Calculated properties

According to r2SCAN+rVV10, orthorhombic Na3SnSb2 (Cmmm) has a calculated density of 4.73 g/cm³, an energy relative to competing phases of 76 meV/atom, an atomization energy per atom of 2.43 eV per atom and a density of states at the Fermi energy of 0.31 per eV per atom.
According to r2SCAN, monoclinic Li4(O2)F3 (C2/m) has a calculated density of 2.42 g/cm³, an energy relative to competing phases of 77 meV/atom and an atomization energy per atom of 3.99 eV per atom.
At the r2SCAN level, orthorhombic Na2TeO4 (Pbam) shows a calculated density of 4.53 g/cm³, an energy relative to competing phases of 11 meV/atom and an atomization energy per atom of 3.80 eV per atom. In the lab, Na2TeO4 (orthorhombic, Pbcn) shows a density of 4.28 g/cm³ (measured density).
According to vdW-DF3-opt2, rhombohedral KIrCdH6 (R3m) has a calculated density of 5.06 g/cm³ and an energy relative to competing phases of -13 meV/atom.
At the r2SCAN level, Li2SO4·H2O (P21) shows a calculated density of 2.08 g/cm³, an energy relative to competing phases of -2 meV/atom and an atomization energy per atom of 4.24 eV per atom. In the lab, Li2SO4·H2O (P21) shows a density of 2.06 g/cm³ (monoclinic, single crystal, 298 K).
At the r2SCAN level, CaHgB4O8 (P-1) shows a calculated density of 4.20 g/cm³, an energy relative to competing phases of 40 meV/atom and an atomization energy per atom of 6.00 eV per atom.
At the r2SCAN+rVV10 level, trigonal Ba4Bi3Po5 (P-3m1) shows a calculated density of 7.36 g/cm³, an energy relative to competing phases of 100 meV/atom, an atomization energy per atom of 3.57 eV per atom and a density of states at the Fermi energy of 0.23 per eV per atom.
According to r2SCAN+rVV10, orthorhombic CsZr2Te6 (Immm) has a calculated density of 5.99 g/cm³, an atomization energy per atom of 4.07 eV per atom and a density of states at the Fermi energy of 0.14 per eV per atom.
At the r2SCAN+rVV10 level, orthorhombic TiV4B4P3 (Amm2) shows a calculated density of 5.05 g/cm³, an energy relative to competing phases of 116 meV/atom, an atomization energy per atom of 5.87 eV per atom and a density of states at the Fermi energy of 0.35 per eV per atom.
According to r2SCAN, hexagonal MnP (P63/mmc) has a calculated density of 5.06 g/cm³, an atomization energy per atom of 3.86 eV per atom and a density of states at the Fermi energy of 0.524 per eV per atom. In the lab, MnP (Pnma) shows a density of 5.706 g/cm³ (X-ray).
At the optB86b-vdW level, beta-SeO2 shows a calculated density of 4.31 g/cm³ and an energy relative to competing phases of -182 meV/atom. When SeO2 (downeyite, P42/mbc) is measured, the density is 4.161 g/cm³ (X-ray).
At the r2SCAN level, rhombohedral GaAl6 (R-3m) shows a calculated density of 3.43 g/cm³, an energy relative to competing phases of 35 meV/atom, an atomization energy per atom of 3.46 eV per atom and a density of states at the Fermi energy of 0.37 per eV per atom.